Ga₃PAsSb in Cm | PBEsol | hole effective mass (harmonic mean over directions): 0.074 m_0 | Voigt–Reuss–Hill shear modulus: 40.98 GPa | Young's modulus (Voigt–Reuss–Hill average): 102.0 GPa | isotropic Poisson ratio (VRH): 0.244 | calculated Vickers hardness (empirical relation): 6.188 GPa
NiRhPt4Al6 in I4/mmm | r²SCAN (remark: without LO-TO splitting) | highest Γ-point phonon frequency: 348 cm^-1
Zr3Ti3CuSe2 in P-62m | LDA (VWN) | calculated band gap Eg: 0.00 eV
Fe₉Ge in C2/m, at 10 GPa | PBEsol+DMFT | largest screened d-shell local moment in the paramagnetic phase: 2.156 μB | largest instantaneous d-shell magnetic moment: 2.505 μB
Al₇AsSb₆ in R3m | MS1 (remark: doubtful: it includes the strain energy of another functional's geometry) | ΔHf: -0.27 eV per atom
LiBiTi2O6 in P4mm | LDA+U (remark: doubtful: it relaxed to a cell whose proportions differ from the given one's by over 8%) | frequency of the lowest Γ-point optical mode (negative values denote imaginary frequencies): 44.05 cm^-1 | mean clamped-ion dielectric constant: 5.457 | mean long-wavelength refractive index: 2.336 | birefringence (ne − no): -0.016
Hg₅S₂Te₃ in Imm2 | optB88-vdW | calculated band gap Eg: 0.00 eV
LaCr₂Si₂C in P4/mmm, +1% uniaxial strain along [001], other dimensions held | r²SCAN+rVV10 | density of states within about 0.2 eV of the Fermi energy: 0.571 states/eV per atom | strain energy Es: 1.253 meV atom⁻¹ | applied uniaxial stress (σ > 0 for tension): 2.719 GPa